C7H4N3OTl [P-1] / r²SCAN+rVV10 shifted to the HSE06 gap / onset of direct absorption at 1 per μm 3.01 eV / calculated onset above band gap 0.11 eV / onset of direct absorption at 10 per μm 3.33 eV / direct absorption at 589 nm 0.00 per μm / efficiency of an ideal solar cell 0.5 μm thick by direct absorption 4.5 %
Rb<sub>3</sub>(B<sub>12</sub>H<sub>12</sub>)Cl [R-3m] / r²SCAN shifted to the HSE06 gap / onset of direct absorption at 1 per μm 6.56 eV / calculated onset above band gap 0.14 eV / onset of direct absorption at 10 per μm 7.39 eV / direct absorption at 589 nm 0.00 per μm / efficiency of an ideal solar cell 0.5 μm thick by direct absorption 0.0 %
C<sub>7</sub>H<sub>7</sub>NO<sub>5</sub>S [P-1] / r²SCAN+rVV10 shifted to the HSE06 gap / onset of direct absorption at 1 per μm 3.85 eV / calculated onset above band gap 0.08 eV / onset of direct absorption at 10 per μm 3.90 eV / direct absorption at 589 nm 0.00 per μm / efficiency of an ideal solar cell 0.5 μm thick by direct absorption 0.2 %
KCaYCl6 [P-31c] / r²SCAN+rVV10 shifted to the HSE06 gap / onset of direct absorption at 1 per μm 6.80 eV / calculated onset above band gap 0.08 eV / onset of direct absorption at 10 per μm 6.90 eV / direct absorption at 589 nm 0.00 per μm / efficiency of an ideal solar cell 0.5 μm thick by direct absorption 0.0 %
Zn<sub>3</sub>Al<sub>2</sub>S<sub>6</sub> [R3] / r²SCAN shifted to the HSE06 gap / onset of direct absorption at 1 per μm 3.97 eV / calculated onset above band gap 0.20 eV / onset of direct absorption at 10 per μm 4.88 eV / direct absorption at 589 nm 0.00 per μm / efficiency of an ideal solar cell 0.5 μm thick by direct absorption 0.1 %
RbBaVF<sub>6</sub> [P3m1] / r²SCAN+U shifted to the HSE06 gap / onset of direct absorption at 1 per μm 7.11 eV / calculated onset above band gap 3.44 eV / onset of direct absorption at 10 per μm 7.64 eV / direct absorption at 589 nm 0.00 per μm / efficiency of an ideal solar cell 0.5 μm thick by direct absorption 0.1 %
borcarite (Ca<sub>4</sub>Mg[B<sub>4</sub>O<sub>6</sub>(OH)<sub>6</sub>](CO<sub>3</sub>)<sub>2</sub>) / r²SCAN+rVV10 shifted to the HSE06 gap / onset of direct absorption at 1 per μm 7.16 eV / calculated onset above band gap 0.42 eV / onset of direct absorption at 10 per μm 7.97 eV / direct absorption at 589 nm 0.00 per μm / efficiency of an ideal solar cell 0.5 μm thick by direct absorption 0.0 %
FeInGaF6 [C2] / r²SCAN+U shifted to the HSE06 gap / onset of direct absorption at 1 per μm 4.68 eV / calculated onset above band gap 1.04 eV / onset of direct absorption at 10 per μm 4.88 eV / direct absorption at 589 nm 0.00 per μm / efficiency of an ideal solar cell 0.5 μm thick by direct absorption 0.0 %
Y<sub>2</sub>Hf<sub>2</sub>O<sub>5</sub>S<sub>2</sub> [I4/mmm] / r²SCAN shifted to the HSE06 gap / onset of direct absorption at 1 per μm 3.78 eV / calculated onset above band gap 0.23 eV / onset of direct absorption at 10 per μm 4.88 eV / direct absorption at 589 nm 0.00 per μm / efficiency of an ideal solar cell 0.5 μm thick by direct absorption 0.3 %
Sr<sub>2</sub>InTaO<sub>6</sub> [C2/m] / r²SCAN shifted to the HSE06 gap / onset of direct absorption at 1 per μm 6.20 eV / calculated onset above band gap 0.45 eV / onset of direct absorption at 10 per μm 6.27 eV / direct absorption at 589 nm 0.00 per μm / efficiency of an ideal solar cell 0.5 μm thick by direct absorption 0.0 %
Rb<sub>2</sub>(OH)Br [P2<sub>1</sub>/m] / r²SCAN+rVV10 shifted to the HSE06 gap / onset of direct absorption at 1 per μm 5.21 eV / calculated onset above band gap 0.16 eV / onset of direct absorption at 10 per μm 6.59 eV / direct absorption at 589 nm 0.00 per μm / efficiency of an ideal solar cell 0.5 μm thick by direct absorption 0.0 %
CoMoPoO<sub>6</sub> [P2<sub>1</sub>2<sub>1</sub>2] / r²SCAN+U+rVV10 shifted to the HSE06 gap / onset of direct absorption at 1 per μm 3.30 eV / calculated onset above band gap 0.27 eV / onset of direct absorption at 10 per μm 3.99 eV / direct absorption at 589 nm 0.00 per μm / efficiency of an ideal solar cell 0.5 μm thick by direct absorption 2.1 %
Li<sub>3</sub>TeS<sub>3</sub>Br [R3m] / r²SCAN shifted to the HSE06 gap / onset of direct absorption at 1 per μm 3.15 eV / calculated onset above band gap 0.05 eV / onset of direct absorption at 10 per μm 3.81 eV / direct absorption at 589 nm 0.00 per μm / efficiency of an ideal solar cell 0.5 μm thick by direct absorption 2.9 %
Y<sub>2</sub>VO<sub>4</sub>(AsO<sub>4</sub>) [I-4m2] / r²SCAN shifted to the HSE06 gap / onset of direct absorption at 1 per μm 5.09 eV / calculated onset above band gap 0.03 eV / onset of direct absorption at 10 per μm 5.45 eV / direct absorption at 589 nm 0.00 per μm / efficiency of an ideal solar cell 0.5 μm thick by direct absorption 0.0 %
RbNaRe<sub>2</sub>O<sub>8</sub> [C2/m] / r²SCAN shifted to the HSE06 gap / onset of direct absorption at 1 per μm 5.87 eV / calculated onset above band gap 0.05 eV / onset of direct absorption at 10 per μm 5.90 eV / direct absorption at 589 nm 0.00 per μm / efficiency of an ideal solar cell 0.5 μm thick by direct absorption 0.0 %
KHfPS<sub>5</sub> [C2/m] / r²SCAN+rVV10 shifted to the HSE06 gap / onset of direct absorption at 1 per μm 3.23 eV / calculated onset above band gap 0.28 eV / onset of direct absorption at 10 per μm 3.42 eV / direct absorption at 589 nm 0.00 per μm / efficiency of an ideal solar cell 0.5 μm thick by direct absorption 2.4 %
Li<sub>6</sub>Zr<sub>2</sub>O<sub>7</sub> [C2/c] / r²SCAN shifted to the HSE06 gap / onset of direct absorption at 1 per μm 5.98 eV / calculated onset above band gap 0.28 eV / onset of direct absorption at 10 per μm 6.36 eV / direct absorption at 589 nm 0.00 per μm / efficiency of an ideal solar cell 0.5 μm thick by direct absorption 0.0 %
Cs2Ga2O(BO3)2 [P21/c] / r²SCAN shifted to the HSE06 gap / onset of direct absorption at 1 per μm 6.16 eV / calculated onset above band gap 0.42 eV / onset of direct absorption at 10 per μm 7.11 eV / direct absorption at 589 nm 0.00 per μm / efficiency of an ideal solar cell 0.5 μm thick by direct absorption 0.0 %
Sr3YbIrO6 [R-3c] / r²SCAN shifted to the HSE06 gap / onset of direct absorption at 1 per μm 2.95 eV / calculated onset above band gap 0.02 eV / onset of direct absorption at 10 per μm 3.19 eV / direct absorption at 589 nm 0.00 per μm / efficiency of an ideal solar cell 0.5 μm thick by direct absorption 5.2 %
La<sub>2</sub>ONBr [C2/m] / r²SCAN shifted to the HSE06 gap / onset of direct absorption at 1 per μm 3.36 eV / calculated onset above band gap 0.29 eV / onset of direct absorption at 10 per μm 4.18 eV / direct absorption at 589 nm 0.00 per μm / efficiency of an ideal solar cell 0.5 μm thick by direct absorption 1.4 %
C10H9CdNO8 [P-1] / r²SCAN+rVV10 shifted to the HSE06 gap / onset of direct absorption at 1 per μm 4.17 eV / calculated onset above band gap 0.05 eV / onset of direct absorption at 10 per μm 4.23 eV / direct absorption at 589 nm 0.00 per μm / efficiency of an ideal solar cell 0.5 μm thick by direct absorption 0.0 %
Li<sub>3</sub>NdBi<sub>2</sub>S<sub>6</sub> [C2/m] / r²SCAN shifted to the HSE06 gap (remark: 4f levels left out) / onset of direct absorption at 1 per μm 3.11 eV / calculated onset above band gap 0.39 eV / onset of direct absorption at 10 per μm 3.33 eV / direct absorption at 589 nm 0.00 per μm / efficiency of an ideal solar cell 0.5 μm thick by direct absorption 3.0 %
KErO<sub>2</sub> [R-3m] / r²SCAN shifted to the HSE06 gap (remark: 4f levels left out) / onset of direct absorption at 1 per μm 5.72 eV / calculated onset above band gap 0.08 eV / onset of direct absorption at 10 per μm 5.88 eV / direct absorption at 589 nm 0.00 per μm / efficiency of an ideal solar cell 0.5 μm thick by direct absorption 0.0 %
Rb<sub>2</sub>LiBaBr<sub>5</sub> [Cmc2<sub>1</sub>] / r²SCAN+rVV10 shifted to the HSE06 gap / onset of direct absorption at 1 per μm 5.68 eV / calculated onset above band gap 0.23 eV / onset of direct absorption at 10 per μm 6.28 eV / direct absorption at 589 nm 0.00 per μm / efficiency of an ideal solar cell 0.5 μm thick by direct absorption 0.0 %
Na<sub>3</sub>Li<sub>3</sub>MnBr<sub>8</sub> [R-3m] / r²SCAN+U+rVV10 shifted to the HSE06 gap / onset of direct absorption at 1 per μm 5.58 eV / calculated onset above band gap 0.61 eV / onset of direct absorption at 10 per μm 5.88 eV / direct absorption at 589 nm 0.00 per μm / efficiency of an ideal solar cell 0.5 μm thick by direct absorption 0.0 %
FrAsBrF<sub>3</sub> [C2/m] / r²SCAN shifted to the HSE06 gap / onset of direct absorption at 1 per μm 5.03 eV / calculated onset above band gap 0.03 eV / onset of direct absorption at 10 per μm 5.41 eV / direct absorption at 589 nm 0.00 per μm / efficiency of an ideal solar cell 0.5 μm thick by direct absorption 0.0 %
Tl<sub>2</sub>PuBrCl<sub>4</sub> [R-3m] / r²SCAN+rVV10 shifted to the HSE06 gap / onset of direct absorption at 1 per μm 4.96 eV / calculated onset above band gap 2.09 eV / onset of direct absorption at 10 per μm 5.29 eV / direct absorption at 589 nm 0.00 per μm / efficiency of an ideal solar cell 0.5 μm thick by direct absorption 1.0 %
C<sub>17</sub>H<sub>12</sub>N<sub>2</sub> [P-1] / r²SCAN+rVV10 shifted to the HSE06 gap / onset of direct absorption at 1 per μm 3.64 eV / calculated onset above band gap 0.09 eV / onset of direct absorption at 10 per μm 3.76 eV / direct absorption at 589 nm 0.00 per μm / efficiency of an ideal solar cell 0.5 μm thick by direct absorption 0.7 %
C2H8NO5P [P21/c] / r²SCAN+rVV10 shifted to the HSE06 gap / onset of direct absorption at 1 per μm 7.02 eV / calculated onset above band gap 0.04 eV / onset of direct absorption at 10 per μm 7.35 eV / direct absorption at 589 nm 0.00 per μm / efficiency of an ideal solar cell 0.5 μm thick by direct absorption 0.0 %
Li<sub>2</sub>O [P4<sub>2</sub>/mnm] / r²SCAN shifted to the HSE06 gap / onset of direct absorption at 1 per μm 5.40 eV / calculated onset above band gap 0.19 eV / onset of direct absorption at 10 per μm 5.96 eV / direct absorption at 589 nm 0.00 per μm / efficiency of an ideal solar cell 0.5 μm thick by direct absorption 0.0 %
C<sub>4</sub>H<sub>14</sub>Cl<sub>4</sub>N<sub>2</sub>Sn [P2<sub>1</sub>/c] / r²SCAN+rVV10 shifted to the HSE06 gap / onset of direct absorption at 1 per μm 5.12 eV / calculated onset above band gap 0.07 eV / onset of direct absorption at 10 per μm 5.49 eV / direct absorption at 589 nm 0.00 per μm / efficiency of an ideal solar cell 0.5 μm thick by direct absorption 0.0 %
NaCa<sub>2</sub>EuF<sub>8</sub> [I4/mmm] / r²SCAN shifted to the HSE06 gap / onset of direct absorption at 1 per μm 6.89 eV / calculated onset above band gap 1.57 eV / onset of direct absorption at 10 per μm 8.85 eV / direct absorption at 589 nm 0.00 per μm / efficiency of an ideal solar cell 0.5 μm thick by direct absorption 0.0 %